Relaxed structures from a DFT study of antisite disorder in Ni3Al (Pm-3m); long-range order parameter 0.00, where 1 is ordered and 0 random, begun with parallel moments

They can include metastable forms, forms that only their symmetry keeps from distorting, and reference structures, such as a clean host or a free molecule. Many lattices were held, and may come from another functional. Learned potentials proposed many of the starting structures, and made any amorphous part.

A periodic cell (52 Al and 156 Ni atoms), relaxed in PBEsol with the lattice free:
208
Lattice="-0.0135 -10.6361 -7.0521 -0.0104 -7.0592 10.5308 -14.1717 -0.0189 0.0012" pbc="T T T"
Ni -7.039 -10.679 -6.995
Ni -0.03 -10.629 -7.046
Al -10.634 -8.962 -5.383
Ni -12.496 -10.654 -5.271
Ni -8.828 -10.612 -5.301
Ni -1.73 -10.645 -5.289
Ni -14.18 -8.867 -5.313
Al -7.192 -8.762 -5.291
Al -5.235 -10.484 -5.198
Ni -3.49 -8.908 -5.199
Ni -8.869 -12.425 -3.562
Ni -5.262 -12.377 -3.551
Ni -12.396 -8.802 -3.556
Al -10.479 -7.004 -3.582
Ni -1.763 -5.362 -3.551
Ni -12.474 -12.386 -3.473
Ni -10.663 -10.669 -3.522
Ni -7.075 -10.602 -3.537
Ni -3.491 -10.64 -3.477
Ni -8.879 -8.87 -3.526
Ni -1.79 -8.852 -3.519
Ni -5.314 -8.823 -3.494
Ni -7.125 -7.075 -3.513
Ni -3.541 -7.095 -3.549
Ni -0.044 -7.138 -3.537
Ni -1.775 -12.354 -3.437
Al -0.012 -10.517 -3.412
Al -10.658 -8.891 -1.908
Ni -12.428 -14.17 -1.783
Ni -7.047 -12.424 -1.85
Ni -5.321 -10.659 -1.82
Ni -8.868 -10.641 -1.791
Ni -7.028 -8.854 -1.832
Al -3.529 -8.842 -1.766
Ni -0.098 -8.805 -1.755
Ni -12.407 -7.084 -1.79
Ni -8.871 -7.088 -1.769
Ni -5.321 -7.064 -1.777
Ni -1.767 -7.061 -1.767
Ni -14.176 -5.326 -1.794
Ni -10.657 -5.285 -1.812
Al -7.074 -5.31 -1.762
Al -3.545 -5.32 -1.781
Ni -5.303 -3.585 -1.825
Ni -1.781 -3.575 -1.778
Ni -1.794 -14.189 -1.735
Ni -10.657 -12.367 -1.718
Ni -3.559 -12.392 -1.734
Ni -0.043 -12.403 -1.7
Ni -12.389 -10.632 -1.72
Ni -1.8 -10.637 -1.69
Al -12.386 -3.598 -1.653
Ni -8.857 -3.531 -1.733
Al -8.828 -12.542 -0.159
Al -8.702 -8.869 -0.164
Al -5.285 -1.822 -0.209
Al -1.745 -1.764 -0.196
Al -14.184 -14.322 -0.104
Ni -7.064 -14.199 -0.058
Ni -3.6 -14.208 -0.051
Ni -7.027 -10.695 -0.104
Al -12.579 -8.87 -0.125
Ni -5.273 -8.869 -0.083
Ni -8.894 -5.322 -0.065
Al -12.432 -1.639 -0.056
Ni -10.663 -14.178 0.024
Ni -1.826 -12.467 -0.029
Al -12.465 -12.417 0.027
Ni -5.301 -12.441 -0.047
Al -10.602 -10.704 0.018
Ni -3.63 -10.676 -0.026
Ni -0.093 -10.625 0.007
Ni -1.815 -8.824 0.012
Ni -10.655 -7.201 0.019
Ni -7.035 -7.104 0.002
Ni -3.551 -7.062 0
Ni -0.062 -7.067 0.018
Ni -12.444 -5.351 -0.024
Ni -5.287 -5.292 0.021
Ni -1.777 -5.288 -0.014
Ni -14.167 -3.53 0.004
Ni -10.597 -3.467 0.022
Ni -7.031 -3.528 -0.016
Ni -3.531 -3.523 0.003
Ni -8.808 -1.793 0.017
Ni -3.561 -0.024 0.008
Al -1.946 -10.686 1.646
Al -6.876 -8.949 1.648
Al -10.716 -5.241 1.605
Ni -3.611 -15.979 1.726
Ni -0.023 -15.958 1.732
Ni -10.662 -15.93 1.703
Ni -7.074 -15.906 1.726
Al -1.834 -14.32 1.672
Ni -12.446 -14.191 1.736
Ni -8.864 -14.165 1.729
Ni -5.317 -14.191 1.738
Al -7.069 -12.456 1.679
Ni -0.071 -12.452 1.739
Ni -10.628 -12.423 1.737
Ni -12.398 -10.587 1.715
Ni -8.84 -10.596 1.682
Ni -3.612 -8.859 1.722
Ni -5.27 -7.079 1.744
Al -12.562 -7.018 1.738
Ni -1.84 -7.033 1.737
Al -8.793 -6.939 1.711
Ni -6.982 -5.349 1.744
Ni -0.068 -5.235 1.731
Al -8.697 -3.652 1.689
Ni -5.249 -3.485 1.731
Ni -1.8 -3.515 1.729
Al -10.596 -1.616 1.742
Ni -3.533 -12.55 1.797
Ni -5.32 -10.748 1.779
Al -0.149 -8.876 1.848
Ni -3.536 -5.278 1.755
Ni -12.39 -3.503 1.8
Al -7.055 -1.733 1.842
Al -3.434 -1.734 1.802
Al -10.621 -8.815 1.852
Al -0.051 -1.836 1.864
Ni -8.859 -15.904 3.426
Ni -10.653 -14.165 3.448
Ni -8.81 -8.737 3.444
Ni -10.738 -6.929 3.434
Ni -12.435 -15.979 3.45
Ni -5.405 -15.977 3.483
Ni -1.783 -15.974 3.499
Ni -0.031 -14.205 3.466
Ni -7.079 -14.144 3.456
Ni -12.48 -12.417 3.477
Ni -8.835 -12.397 3.473
Ni -3.555 -10.639 3.477
Ni -0.074 -10.647 3.492
Ni -5.303 -8.887 3.505
Ni -12.407 -8.808 3.465
Ni -1.882 -8.829 3.497
Ni -3.558 -7.079 3.499
Ni -0.098 -7.038 3.457
Ni -8.898 -5.297 3.51
Al -5.28 -5.265 3.503
Ni -1.785 -5.319 3.512
Ni -7.063 -3.545 3.513
Al -3.631 -14.41 3.605
Al -1.766 -12.474 3.555
Al -5.255 -12.408 3.615
Al -10.658 -10.72 3.566
Al -6.984 -7.123 3.575
Al -12.647 -5.252 3.605
Al -3.424 -3.515 3.611
Ni -0.101 -3.51 3.587
Al -10.637 -3.411 3.633
Al -7.153 -10.553 3.663
Ni -12.406 -14.21 5.187
Ni -8.885 -14.104 5.18
Ni -10.665 -12.415 5.232
Ni -0.063 -12.407 5.236
Ni -8.868 -10.586 5.245
Al -1.962 -10.564 5.249
Ni -10.694 -8.816 5.202
Al -14.14 -8.722 5.164
Ni -1.839 -7.081 5.241
Ni -7.094 -5.324 5.245
Ni -8.824 -3.579 5.227
Ni -5.31 -3.538 5.25
Ni -5.346 -14.191 5.3
Ni -1.774 -14.204 5.259
Ni -7.1 -12.403 5.258
Ni -3.531 -12.446 5.274
Ni -12.504 -10.651 5.273
Ni -5.292 -10.619 5.295
Ni -7.055 -8.821 5.33
Ni -3.623 -8.819 5.26
Ni -12.404 -7.053 5.271
Ni -5.308 -7.065 5.267
Ni -0.099 -5.378 5.294
Ni -3.549 -5.305 5.26
Al -8.876 -7.175 5.358
Al -10.649 -5.292 5.446
Al -12.511 -12.53 6.902
Al -10.559 -10.555 6.916
Ni -5.333 -12.409 6.964
Ni -8.83 -12.335 6.981
Ni -7.086 -10.616 6.996
Ni -3.571 -10.6 7.022
Ni -12.411 -8.873 7.02
Ni -8.831 -8.873 7.029
Ni -5.34 -8.85 7.037
Ni -1.746 -8.848 6.982
Ni -10.651 -7.124 7.042
Al -3.574 -7.081 7.025
Ni -0.025 -7.056 7.021
Ni -7.041 -7.044 7.034
Ni -8.821 -5.279 7.036
Ni -5.327 -5.296 6.991
Ni -1.81 -5.347 7.005
Al -0.093 -10.591 7.055
Ni -12.428 -5.352 7.054
Ni -7.109 -8.865 8.728
Ni -3.53 -8.86 8.701
Ni -14.14 -8.81 8.716
Ni -12.405 -7.064 8.731
Ni -10.648 -8.875 8.761
Al -8.826 -7.072 8.775
Ni -5.363 -7.044 8.763
Ni -1.774 -7.015 8.753
Ni -10.623 -7.062 10.459

A periodic cell (52 Al and 156 Ni atoms, net moment 9.5 μB), relaxed in PBEsol with the lattice free:
208
Lattice="-10.6533 -7.0928 -3.5168 -7.0828 3.5174 10.5496 -3.529 10.6116 -7.0448" pbc="T T T"
Ni -12.41 3.546 -8.809
Ni -10.616 5.314 -8.805
Ni -14.137 3.496 -7.087
Ni -10.686 3.5 -7.057
Ni -12.387 5.334 -7.066
Ni -7.062 7.045 -7.07
Al -10.711 7.081 -7.083
Al -5.399 8.867 -7.141
Ni -12.428 1.775 -7.029
Ni -8.969 5.299 -6.971
Al -16.076 3.532 -5.492
Al -14.101 5.268 -5.395
Ni -5.269 7.103 -5.367
Ni -3.467 8.798 -5.381
Ni -12.462 -0.02 -5.3
Ni -8.904 0.006 -5.265
Ni -10.718 1.71 -5.279
Ni -14.253 1.795 -5.263
Al -8.983 3.372 -5.252
Ni -12.469 3.459 -5.269
Al -10.792 5.145 -5.264
Ni -7.108 5.171 -5.266
Al -8.626 7.107 -5.306
Ni -7.024 8.912 -5.316
Ni -10.665 -1.778 -5.244
Al -12.542 7.316 -5.249
Al -5.274 10.725 -5.241
Al -5.195 5.29 -3.721
Ni -8.877 -1.773 -3.572
Ni -14.213 -0.02 -3.566
Al -7.095 0.132 -3.644
Ni -15.878 5.223 -3.61
Ni -8.911 5.297 -3.582
Ni -7.01 7.087 -3.562
Ni -5.268 8.837 -3.617
Ni -8.806 8.896 -3.573
Ni -7.133 10.661 -3.595
Ni -10.663 -7.049 -3.526
Ni -10.66 -3.56 -3.534
Ni -12.447 -1.777 -3.549
Ni -10.675 -0.026 -3.549
Ni -12.443 1.709 -3.522
Ni -8.939 1.746 -3.51
Al -16.009 1.808 -3.509
Ni -5.238 1.762 -3.523
Al -7.05 3.403 -3.472
Ni -10.728 3.499 -3.494
Ni -3.541 3.56 -3.542
Ni -1.761 5.265 -3.469
Ni -12.427 5.402 -3.543
Ni -14.237 7.073 -3.523
Al -10.549 7.112 -3.456
Ni -3.526 7.094 -3.549
Al -14.055 3.537 -3.397
Ni -12.371 8.816 -3.411
Ni -6.979 5.295 -1.92
Ni -8.775 7.179 -1.861
Ni -10.624 -5.282 -1.766
Ni -12.428 -3.558 -1.797
Ni -8.874 -3.547 -1.804
Ni -14.177 -1.773 -1.756
Al -10.658 -1.786 -1.801
Al -7.185 -1.644 -1.779
Ni -12.458 -0.037 -1.806
Ni -8.898 0.002 -1.833
Ni -5.323 0.017 -1.752
Ni -14.223 1.69 -1.77
Ni -10.682 1.718 -1.795
Ni -7.03 1.716 -1.772
Ni -8.899 3.509 -1.832
Ni -5.268 3.531 -1.79
Ni -17.654 5.243 -1.777
Ni -10.667 5.316 -1.828
Ni -3.545 5.297 -1.804
Ni -15.964 7.005 -1.783
Al -5.268 7.059 -1.815
Ni -7.027 8.846 -1.846
Ni -8.771 10.611 -1.774
Ni -3.583 1.795 -1.699
Ni -15.954 3.494 -1.737
Ni -12.418 3.536 -1.731
Ni -1.777 3.561 -1.717
Ni -14.257 5.272 -1.711
Ni -14.174 8.838 -1.74
Al -10.606 9.058 -1.738
Al -12.551 6.982 -1.642
Al -8.771 5.402 -0.312
Al -8.846 1.731 -0.16
Ni -5.346 -1.77 -0.051
Al -12.407 1.674 -0.112
Ni -7.076 3.513 -0.135
Al -10.65 3.585 -0.149
Ni -5.254 5.239 -0.058
Al -19.375 5.392 -0.063
Ni -6.98 7.045 -0.057
Ni -10.609 7.144 -0.115
Al -15.963 8.74 -0.089
Ni -12.386 -5.258 -0.006
Ni -14.127 -3.62 -0.038
Ni -10.644 -3.539 -0.015
Ni -12.427 -1.798 -0.015
Ni -8.872 -1.753 -0.042
Ni -10.646 -0.039 -0.016
Ni -3.569 0.03 -0.011
Ni -15.953 1.69 0.01
Ni -5.319 1.775 -0.019
Ni -1.778 1.8 -0.02
Ni -17.731 3.458 0.037
Ni -14.227 3.456 -0.014
Ni -3.525 3.546 -0.01
Ni -16.03 5.263 -0.007
Ni -14.251 7.031 0.036
Ni -17.704 7.06 -0.002
Ni -12.433 8.828 -0.008
Ni -6.989 10.606 -0.008
Al -8.736 12.242 0.046
Al -14.17 -0.092 0.117
Ni -7.092 0.054 0.074
Ni -12.46 5.201 0.065
Al -8.699 8.816 0.072
Ni -10.601 10.574 0.1
Al -7.037 5.111 1.634
Ni -14.181 -5.294 1.744
Ni -5.313 0.024 1.729
Ni -10.648 1.804 1.67
Ni -3.561 1.78 1.728
Ni -5.242 3.524 1.719
Ni -8.978 3.686 1.683
Al -14.35 5.23 1.665
Al -10.722 5.534 1.691
Ni -8.752 6.886 1.68
Al -5.271 7.024 1.696
Ni -12.481 7.097 1.713
Al -15.817 10.601 1.742
Al -12.487 -3.474 1.784
Ni -7.01 -1.85 1.766
Ni -14.216 -1.821 1.845
Ni -10.738 -1.693 1.765
Al -8.828 -0.153 1.776
Ni -15.954 -0.028 1.785
Ni -12.427 0.007 1.764
Ni -17.71 1.647 1.771
Ni -14.247 1.737 1.768
Al -7.007 1.921 1.825
Ni -16.028 3.44 1.774
Al -12.549 3.394 1.828
Ni -17.722 5.27 1.773
Ni -16.012 7.046 1.794
Ni -10.604 8.744 1.76
Ni -14.205 8.793 1.756
Ni -6.98 8.802 1.783
Ni -12.39 10.535 1.762
Ni -8.775 10.549 1.827
Ni -10.592 12.333 1.83
Al -19.374 3.465 1.92
Ni -12.431 5.218 3.432
Al -8.693 8.579 3.432
Al -10.567 10.553 3.422
Ni -7.052 0.042 3.483
Ni -8.873 1.72 3.538
Ni -15.99 5.242 3.511
Ni -6.916 6.856 3.472
Al -14.229 7.034 3.483
Ni -10.621 7.027 3.534
Al -12.403 8.786 3.541
Ni -14.189 -3.577 3.577
Ni -15.953 -1.804 3.586
Ni -12.444 -1.796 3.625
Al -10.733 -0.056 3.575
Ni -17.725 -0.016 3.596
Al -14.188 -0.01 3.556
Ni -15.98 1.733 3.573
Ni -12.381 1.759 3.582
Ni -5.296 1.81 3.555
Al -10.582 3.443 3.551
Ni -17.712 3.473 3.575
Ni -14.242 3.491 3.555
Ni -7.121 3.589 3.609
Al -5.188 5.033 3.586
Al -8.842 5.371 3.605
Ni -12.376 3.542 5.246
Ni -14.183 5.324 5.203
Ni -12.345 6.968 5.222
Ni -10.494 8.848 5.177
Ni -15.938 -3.55 5.267
Ni -17.74 -1.797 5.29
Ni -14.213 -1.807 5.3
Ni -15.97 -0.036 5.314
Ni -8.89 0.047 5.32
Ni -7.079 1.714 5.329
Ni -14.187 1.753 5.291
Ni -10.635 5.259 5.256
Ni -8.818 7.036 5.34
Ni -12.438 0.017 5.358
Ni -8.79 3.541 5.372
Ni -5.336 3.469 5.392
Al -6.98 5.373 5.416
Al -10.642 1.756 5.525
Ni -15.945 -1.796 7.045
Ni -10.624 -0.073 7.074
Ni -14.185 -0.017 7.063
Ni -8.841 1.719 7.134
Ni -12.498 1.791 7.079
Ni -10.652 3.541 7.088
Al -9.003 5.357 7.145
Al -7.094 3.435 7.185
Ni -10.653 1.781 8.751
Ni -8.88 3.562 8.817

A periodic cell (52 Al and 156 Ni atoms), relaxed in PBEsol with the lattice free:
208
Lattice="-3.5581 10.598 -0.0031 0.0245 0.0123 -14.0616 -14.1739 -3.5132 0.0275" pbc="T T T"
Ni -12.415 -1.708 -14.002
Ni -10.624 -0.01 -14.002
Ni -3.479 0.013 -14.044
Ni -14.142 0.063 -13.99
Ni -12.392 1.811 -13.997
Ni -1.691 1.823 -14.036
Ni -15.836 1.85 -13.997
Ni -14.096 3.626 -13.963
Al -8.847 5.227 -13.989
Ni -5.314 5.276 -14.001
Ni -15.962 5.419 -14.014
Ni -7.124 7.025 -14.049
Ni -10.595 7.097 -14.042
Ni -3.506 7.065 -14.015
Al -8.722 8.857 -13.934
Ni -1.737 0.02 -12.406
Ni -5.337 0.062 -12.368
Al -10.57 1.85 -12.387
Ni -3.493 1.857 -12.38
Al -12.321 3.65 -12.362
Ni -12.389 7.075 -12.367
Ni -14.169 -1.684 -12.282
Al -8.78 -0.027 -12.308
Ni -12.382 0.051 -12.259
Ni -14.137 1.819 -12.256
Ni -7.077 1.794 -12.313
Ni -8.8 3.53 -12.272
Ni -5.293 3.541 -12.31
Ni -15.93 3.603 -12.289
Ni -1.721 3.589 -12.266
Ni -10.6 5.35 -12.299
Ni -7.05 5.284 -12.297
Ni -3.465 5.353 -12.294
Al -14.27 5.486 -12.32
Ni -8.822 7.041 -12.261
Ni -5.286 7.072 -12.332
Ni -16.003 7.156 -12.286
Ni -10.606 8.827 -12.33
Ni -7.013 8.773 -12.323
Ni -3.537 8.826 -12.341
Ni -10.588 -1.718 -12.215
Al -3.516 -0.003 -10.798
Al -0.144 0.014 -10.661
Ni -7.056 -0.013 -10.59
Ni -5.309 1.796 -10.61
Ni -1.785 1.811 -10.595
Ni -3.518 3.549 -10.578
Al -14.256 3.582 -10.582
Ni -10.588 3.593 -10.568
Ni -12.439 5.335 -10.607
Ni -8.814 5.267 -10.564
Al -5.222 5.326 -10.6
Ni -10.553 6.997 -10.567
Ni -7.051 7.017 -10.581
Ni -8.857 8.83 -10.628
Ni -5.313 8.779 -10.579
Al -8.745 -2.023 -10.526
Al -12.426 -1.775 -10.505
Al -10.688 0.027 -10.496
Ni -14.144 0.063 -10.525
Ni -8.902 1.718 -10.533
Ni -15.908 1.827 -10.461
Ni -12.399 1.878 -10.51
Ni -7.073 3.545 -10.547
Ni -16.004 5.355 -10.511
Ni -14.215 7.064 -10.491
Ni -3.508 7.097 -10.533
Ni -5.313 -0.007 -8.867
Al -3.566 1.72 -8.866
Ni -8.832 7.061 -8.863
Ni -14.175 -1.796 -8.775
Ni -10.513 -1.763 -8.792
Ni -1.831 -0.02 -8.809
Ni -7.074 1.794 -8.844
Ni -8.817 3.545 -8.774
Ni -5.334 3.519 -8.83
Al -1.754 3.517 -8.813
Ni -14.236 5.331 -8.795
Ni -10.541 5.327 -8.81
Ni -3.577 5.285 -8.756
Ni -12.393 6.981 -8.753
Ni -15.98 7.085 -8.764
Ni -10.553 8.789 -8.834
Al -7.184 8.795 -8.833
Al -3.59 8.873 -8.777
Ni -12.301 -0.043 -8.741
Al -8.621 -0.046 -8.732
Al -13.986 1.677 -8.684
Al -10.599 1.919 -8.749
Al -15.995 3.51 -8.658
Al -12.359 3.815 -8.73
Al -7.14 5.298 -8.699
Ni -5.342 7.108 -8.735
Ni -15.852 1.732 -7.073
Ni -8.872 1.699 -7.056
Al -5.39 1.667 -7.073
Ni -1.807 1.755 -7.062
Ni -3.576 3.462 -7.096
Ni -5.325 5.242 -7.059
Al -10.547 7.08 -7.081
Ni -12.407 -1.815 -7.023
Ni -8.829 -1.83 -6.997
Ni -14.118 -0.059 -7.028
Ni -7.06 -0.074 -6.973
Ni -3.593 0.04 -6.985
Ni 0.001 0.03 -7.025
Ni -12.298 1.816 -7.022
Ni -7.094 3.417 -6.969
Ni -14.138 3.582 -7.036
Ni -10.65 3.616 -7.03
Ni -15.941 5.305 -7.017
Ni -8.868 5.314 -7.006
Ni -14.187 7.062 -7.047
Ni -7.161 7.121 -7.003
Ni -3.582 7.104 -7.03
Ni -8.857 8.879 -6.993
Al -10.672 -0.1 -6.897
Ni -12.424 5.375 -6.949
Al -5.384 9.014 -6.922
Al -3.406 5.256 -5.504
Al -14.058 1.774 -5.372
Al -8.975 3.487 -5.37
Al -5.395 6.968 -5.423
Ni -3.598 1.85 -5.275
Ni -1.794 3.538 -5.267
Ni -12.366 3.579 -5.258
Ni -10.672 5.337 -5.257
Ni -7.196 5.305 -5.271
Ni -3.586 8.821 -5.269
Ni -10.66 -1.805 -5.195
Al -14.224 -1.705 -5.238
Ni -8.893 -0.081 -5.212
Ni -12.415 -0.022 -5.223
Ni -5.33 -0.011 -5.229
Ni -1.829 0.12 -5.236
Ni -10.674 1.77 -5.243
Ni -15.919 3.516 -5.246
Al -5.439 3.586 -5.231
Ni -14.16 5.257 -5.227
Al -15.879 6.984 -5.24
Al -12.5 7.079 -5.166
Ni -8.901 7.11 -5.244
Ni -10.648 8.833 -5.224
Ni -7.095 8.85 -5.174
Al -7.193 1.563 -5.14
Ni -10.689 0.021 -3.556
Ni -5.245 5.373 -3.574
Al -7.134 7.071 -3.555
Ni -14.103 -3.471 -3.482
Ni -12.388 -1.777 -3.493
Ni -8.869 -1.757 -3.475
Ni -14.136 -0.003 -3.475
Al -3.663 0.169 -3.467
Ni -12.416 1.798 -3.488
Ni -8.938 1.795 -3.505
Ni -10.69 3.518 -3.476
Ni -14.151 3.552 -3.479
Ni -7.182 3.551 -3.524
Al -9.009 5.225 -3.499
Ni -12.395 5.299 -3.46
Ni -10.651 7.092 -3.494
Al -3.461 7.128 -3.55
Ni -8.895 8.851 -3.486
Al -5.258 9.066 -3.514
Ni -7.084 -0.048 -3.409
Al -15.753 1.725 -3.404
Ni -5.395 1.837 -3.442
Ni -1.725 1.775 -3.436
Ni -15.912 5.303 -3.44
Ni -14.18 7.056 -3.409
Al -3.519 3.424 -3.345
Ni -10.649 -1.738 -1.798
Al -9.004 0.039 -1.827
Ni -7.11 1.802 -1.771
Ni -5.359 3.625 -1.751
Ni -7.16 5.327 -1.817
Ni -3.447 5.401 -1.827
Ni -12.351 7.109 -1.757
Ni -7.035 8.819 -1.793
Ni -3.579 8.819 -1.755
Ni -14.152 -1.752 -1.71
Ni -7.082 -1.744 -1.712
Al -12.401 0.018 -1.721
Ni -5.32 0 -1.687
Ni -1.764 0.047 -1.699
Ni -14.125 1.823 -1.664
Ni -10.687 1.805 -1.708
Ni -8.89 3.498 -1.744
Ni -1.664 3.536 -1.714
Ni -12.431 3.562 -1.707
Ni -10.647 5.317 -1.728
Ni -14.129 5.358 -1.711
Ni -15.988 7.09 -1.739
Al -8.96 7.144 -1.737
Ni -3.506 1.789 -1.622
Al -15.835 3.664 -1.552
Al -5.312 6.978 -1.569
Al -7.088 0.022 -0.061
Al -14.189 7.241 -0.098
Ni -14.163 -3.49 0.028
Ni -8.822 -1.717 -0.02
Ni -8.85 1.766 -0.01
Al -5.297 1.849 -0.023
Ni -10.651 3.546 -0.031
Ni -7.102 3.535 -0.006
Al -3.431 3.705 -0.023
Ni -12.395 5.367 -0.009
Ni -5.318 8.833 -0.006
